Calculated properties

| crystal | space group | case | theory | result |
|---|---|---|---|---|
| GaCdAsS | No. 160 | Br$_{\mathrm{S}}$, 1 in 13 | HSE06 hybrid DFT | calculated maximum bandgap in the neighbourhood of the Fermi energy 1.188 eV; calculated occupied-unoccupied gap 0.000 eV |
| In$_{3}$TiZr$_{4}$ | No. 139 | - | vdW-DF3-opt2 | N(E) within ~0.2 eV of E$_{F}$ 0.982 states/eV per atom |